First-principles data

[r²SCAN+rVV10//rev-vdW-DF2] Ti(C12H23P)2Cl4(s) (C12H23P = C1CCC(PC2CCCCC2)CC1 in SMILES notation), molecular crystal, space group P21/c, 2 formula units per primitive cell (remark: the same calculation in rev-vdW-DF2 missed its lab check on differences between like compounds): sublimation enthalpy at 298 K = 208.4 kJ/mol